## α-cristobalite SiO2(101) surface with 4.9 single silanol groups per nm², band of the antisymmetric C-H stretch of CH3 bonded to N (the lower in wavenumber of 2 such; 4 modes per cell) at the reacting site after the step O-SiMe3* + SiH(NMe2)3 → O-SiH(NMe2)2* + SiMe3(NMe2) (earlier: SiMe3(NMe2) binds at O-H and loses NMe2 as HNMe2), lateral cell size 1.6 nm²
DFT-PBEsol results
remark: such values missed their lab check in r2SCAN+rVV10; the product may have lower forms
harmonic vibrational frequency (intensity-weighted average): 2952 1/cm